According to EAM (force field), Pt2Co3 in P-3m1, No. 164 has a shear modulus (Hill average) of 32.91 GPa, a Young's modulus (Hill average) of 93.96 GPa, an elastic constant C11 of 276.4 GPa, an elastic constant C12 of 217.8 GPa, an elastic constant C13 of 164.7 GPa and an elastic constant C33 of 297.6 GPa.
According to PBEsol, ScNi2TaO6 in R3, No. 146 has a shear modulus (Hill average) of 71.59 GPa, a Young's modulus (Hill average) of 191.0 GPa, an elastic constant C11 of 280.4 GPa, an elastic constant C12 of 142.4 GPa and an elastic constant C13 of 150.0 GPa.
According to MACE-MPA-0 (machine-learned potential), Zn2PtO4 in Cmmm, No. 65 has a shear modulus (Hill average) of 36.07 GPa, a Young's modulus (Hill average) of 97.89 GPa, a Poisson's ratio (Hill average) of 0.357, a longitudinal speed of sound in a polycrystal of 4.574 km/s, a transverse speed of sound in a polycrystal of 2.157 km/s and an elastic Debye temperature of 316.3 K.
According to PET-OMAD-S (machine-learned potential), Ba3Al2In4 in C2/m, No. 12 has a shear modulus (Hill average) of 16.46 GPa, a Young's modulus (Hill average) of 42.24 GPa, a Poisson's ratio (Hill average) of 0.283, a longitudinal speed of sound in a polycrystal of 3.149 km/s, a transverse speed of sound in a polycrystal of 1.732 km/s and an elastic Debye temperature of 182.8 K.
According to MACE-MPA-0 (machine-learned potential), Au2NiSn in P4/mmm, No. 123 has a shear modulus (Hill average) of 16.83 GPa, a Young's modulus (Hill average) of 47.70 GPa, an elastic constant C11 of 94.42 GPa, an elastic constant C12 of 82.14 GPa, an elastic constant C13 of 90.76 GPa and an elastic constant C33 of 217.7 GPa.
According to PET-OMat-S+D3(BJ) (machine-learned potential), BaFeTeO6 in P312, No. 149 has a shear modulus (Hill average) of 16.48 GPa, a Young's modulus (Hill average) of 46.59 GPa, an elastic constant C11 of 150.2 GPa, an elastic constant C12 of 112.3 GPa, an elastic constant C13 of 54.08 GPa and an elastic constant C33 of 106.6 GPa.
At the SevenNet-l3i5 (machine-learned potential) level, Lu3NiGa2Al3 in P-62m shows a shear modulus (Hill average) of 35.10 GPa, a Young's modulus (Hill average) of 92.99 GPa, an elastic constant C11 of 131.9 GPa, an elastic constant C12 of 70.48 GPa, an elastic constant C13 of 68.42 GPa and an elastic constant C33 of 118.0 GPa.
At the PBEsol level, ZnTiO3 in Pnma shows a shear modulus (Hill average) of 97.10 GPa, a Young's modulus (Hill average) of 252.4 GPa, a Poisson's ratio (Hill average) of 0.300, a longitudinal speed of sound in a polycrystal of 7.902 km/s and a transverse speed of sound in a polycrystal of 4.225 km/s.